compound & symmetry & system & functional & surface energy [J/m²] \\
\hline
Cu2MgO4 & I41/amd & (103) surface & r2SCAN+U & 1.09 \\